First-principles data

- Ca2La2N3 (C2/m): r2SCAN bulk/shear modulus ratio 1.65, compressional wave velocity 5.35 km s⁻¹, sound velocity vT (shear mode) 3.10 km s⁻¹, average acoustic velocity 3.44 km s⁻¹, θ_Debye 376 K, κ_min 0.87 W/m-K
- BaAuP (P6_3/mmc, no. 194): r2SCAN+rVV10 (remark: metallic, and in good metals electrons carry most of the heat) bulk/shear modulus ratio 1.72, compressional wave velocity 3.88 km s⁻¹, sound velocity vT (shear mode) 2.22 km s⁻¹, average acoustic velocity 2.47 km s⁻¹, θ_Debye 250 K, κ_min 0.54 W/m-K
- PrFeSi2 (Cmcm, no. 63): r2SCAN average Pr Bader charge 1.47 e, average Fe Bader charge -0.11 e, average Si Bader charge -0.68 e
- Ca3RhPd2 (Cmmm, no. 65): r2SCAN width of the hyperbolic frequency range 0.00 eV, mean ε2 over 800–2500 nm (interband only, no Drude term) 38
- Y2Mn3Sb3O14 (C2/m): r2SCAN+U magnetic moment 0.18 μB/atom
- Ba4SnS5 (I4, no. 79): r2SCAN+rVV10 barium 5p occupation number per atom 6.0, occupied Ba 5p band center relative to the valence band maximum -12.20 eV, tin 5s occupation number per atom 1.9, occupied Sn 5s band center relative to the valence band maximum -5.02 eV, tin 5p occupation number per atom 1.8, sulfur 3p occupation number per atom 5.3
- Sr2MgPd2 (C2/m, no. 12): r2SCAN volume-normalized absorption cross section of a small nanosphere in water (400–700 nm) 31 μm²/μm³, volume-normalized absorption cross section of a small nanosphere in water (700–1350 nm) 7.2 μm²/μm³
- YPd12Bi3 (P4/mmm): r2SCAN ε2 at 3 eV excluding the intraband (Drude) term 13, ε2 at 5 eV excluding the intraband (Drude) term 8.0